{"formula": "TaTi₃Ge₄Si₄", "sg": "No. 5", "xc": "GGA-PBE", "average DOS within approximately ±0.4 eV of the Fermi level [states/eV per atom]": 0.311}
{"formula": "ZrTiNb4N6", "sg": "C2", "case": "+0.8% biaxial strain in the (001) plane", "xc": "r²SCAN", "average DOS within approximately ±0.4 eV of the Fermi level [states/eV per atom]": 0.365, "E(ε) − E(0) [meV/atom]": 1.862, "average of the two in-plane principal stresses (tension taken as positive) [GPa]": 3.531}
{"formula": "Ta3HfC2", "sg": "P63/mmc", "case": "on the lattice of Ta3AlC2", "xc": "AM05", "average DOS within approximately ±0.4 eV of the Fermi level [states/eV per atom]": 0.547}
{"formula": "ZrSi₅Ge₆", "sg": "No. 156", "xc": "GGA-PBEsol", "remark": "doubtful", "average DOS within approximately ±0.4 eV of the Fermi level [states/eV per atom]": 0.263}
{"formula": "NbCo₆Ge₆", "sg": "No. 191", "case": "same cell size and shape as NbRh₆Ge₆", "xc": "LDA", "average DOS within approximately ±0.4 eV of the Fermi level [states/eV per atom]": 1.031}
{"formula": "ZrPt3Se8", "sg": "C2/m", "case": "+3% uniaxial strain along [001]", "xc": "PBE+D3(BJ)", "average DOS within approximately ±0.4 eV of the Fermi level [states/eV per atom]": 0.269, "E(ε) − E(0) [meV/atom]": 4.726, "uniaxial stress (tension positive) [GPa]": 2.339}
{"formula": "Ba₂LaCo₃O₇", "sg": "No. 47", "xc": "GGA-PBEsol", "average DOS within approximately ±0.4 eV of the Fermi level [states/eV per atom]": 0.645, "spin polarization ratio near the Fermi energy [%]": -71.38, "maximum atom-resolved spin moment [μ_B]": 2.031}
{"formula": "BaSr₂Nb₃O₉", "sg": "No. 123", "case": "under biaxial strain of +1.6% in the (110) plane", "xc": "GGA-PBEsol", "average DOS within approximately ±0.4 eV of the Fermi level [states/eV per atom]": 0.241, "average of the two in-plane principal stresses (tension taken as positive) [GPa]": 4.785}
{"formula": "Hf₃V₂Te₁₀", "sg": "No. 164", "xc": "PBE+D3(BJ)", "average DOS within approximately ±0.4 eV of the Fermi level [states/eV per atom]": 0.522, "spin polarization ratio near the Fermi energy [%]": 44.72, "maximum atom-resolved spin moment [μ_B]": 1.340}
{"formula": "CoIn₃", "sg": "No. 136", "case": "under biaxial strain of +1.5% in the (001) plane", "xc": "GGA-PBEsol", "average DOS within approximately ±0.4 eV of the Fermi level [states/eV per atom]": 0.445, "E(ε) − E(0) [meV/atom]": 4.202, "average of the two in-plane principal stresses (tension taken as positive) [GPa]": 2.148}
{"formula": "CaHfPd7Hg3", "sg": "Pm", "xc": "GGA-PBEsol", "average DOS within approximately ±0.4 eV of the Fermi level [states/eV per atom]": 0.383}
{"formula": "TaNbCN", "sg": "No. 8", "case": "-2.4% strain applied along the [010] axis", "xc": "GGA-PBEsol", "average DOS within approximately ±0.4 eV of the Fermi level [states/eV per atom]": 0.379, "E(ε) − E(0) [meV/atom]": 9.985, "uniaxial stress (tension positive) [GPa]": -12.57}
{"formula": "NbTi₃O₈", "sg": "No. 25", "case": "under biaxial strain of +1.5% in the (100) plane", "xc": "LAK", "average DOS within approximately ±0.4 eV of the Fermi level [states/eV per atom]": 0.500}
{"formula": "Ti₃W₃C₂N₄", "sg": "No. 156", "xc": "revPBE", "remark": "doubtful", "average DOS within approximately ±0.4 eV of the Fermi level [states/eV per atom]": 0.409}
{"formula": "HfZrSi₄", "sg": "No. 13", "case": "same cell size and shape as HfTiSi₄", "xc": "GGA-PBEsol", "average DOS within approximately ±0.4 eV of the Fermi level [states/eV per atom]": 0.307}
{"formula": "HfTaMoC₃", "sg": "No. 164", "case": "uniaxially strained by -2.25% along [112̄0], zero transverse strain", "xc": "r²SCAN", "average DOS within approximately ±0.4 eV of the Fermi level [states/eV per atom]": 0.324, "E(ε) − E(0) [meV/atom]": 10.91, "uniaxial stress (tension positive) [GPa]": -13.96}
{"formula": "RhPtCo₃Al₁₀", "sg": "No. 6", "xc": "GGA-PBEsol", "average DOS within approximately ±0.4 eV of the Fermi level [states/eV per atom]": 0.429}
{"formula": "Fe3Co2Pt7", "sg": "P-4m2", "xc": "GGA-PBEsol", "average DOS within approximately ±0.4 eV of the Fermi level [states/eV per atom]": 0.865, "spin polarization ratio near the Fermi energy [%]": -35.67, "maximum atom-resolved spin moment [μ_B]": 3.053}
{"formula": "Cd₃Cu₅O₈", "sg": "No. 44", "case": "same cell size and shape as Cd₃Sn₅O₈", "xc": "PBE+D3(BJ)", "average DOS within approximately ±0.4 eV of the Fermi level [states/eV per atom]": 0.399, "spin polarization ratio near the Fermi energy [%]": 2.90, "maximum atom-resolved spin moment [μ_B]": 0.159}
{"formula": "SnZnS₂", "sg": "No. 99", "case": "at 2 GPa", "xc": "rVV10", "remark": "doubtful", "average DOS within approximately ±0.4 eV of the Fermi level [states/eV per atom]": 0.204}
{"formula": "In₂AlN₂As", "sg": "No. 6", "case": "under biaxial strain of -1.6% in the (010) plane", "xc": "revPBE", "average DOS within approximately ±0.4 eV of the Fermi level [states/eV per atom]": 0.083}
{"formula": "VSe₂", "sg": "No. 205", "xc": "PBE+D3(BJ)", "average DOS within approximately ±0.4 eV of the Fermi level [states/eV per atom]": 0.647, "spin polarization ratio near the Fermi energy [%]": 15.19, "maximum atom-resolved spin moment [μ_B]": 2.387, "total energy relative to the octahedrally coordinated 1T polytype [meV/atom]": 183.4}
{"formula": "NbNi₉Al₂", "sg": "No. 123", "case": "uniaxially strained by +1.5% along [100], zero transverse strain", "xc": "WC", "remark": "doubtful", "average DOS within approximately ±0.4 eV of the Fermi level [states/eV per atom]": 0.512}
{"formula": "TaNb₅N₆", "sg": "No. 187", "case": "under biaxial strain of +2.4% in the (0001) plane", "xc": "GGA-PBE", "average DOS within approximately ±0.4 eV of the Fermi level [states/eV per atom]": 0.247, "E(ε) − E(0) [meV/atom]": 25.70, "average of the two in-plane principal stresses (tension taken as positive) [GPa]": 15.53}